formula & symmetry & case & theory & remark & transverse ordinary magnetoresistance Δρ/ρ0 (three-axis mean, B × mean free path = 100 T·nm) [%] & transverse ordinary magnetoresistance Δρ/ρ0 (three-axis mean, B × mean free path = 1000 T·nm) [%] & orbital LMR at B × MFP = 100 T nm (mean of three axes) [%] & orbital LMR at B × MFP = 1000 T nm (mean of three axes) [%] \\
\hline
In5 Y3 & No. 63 & geometry optimized at the r²SCAN level, axis convention b < a < c & r²SCAN + Boltzmann transport with a constant mean free path & not checked against measurements & 4.2 & 74 & 1.8 & 20 \\
Ni1 P1 W1 & No. 189 & cell and coordinates from the r²SCAN meta-GGA & r²SCAN + Boltzmann transport with a constant mean free path & not checked against measurements & 0.87 & 26 & 0.27 & 6.5 \\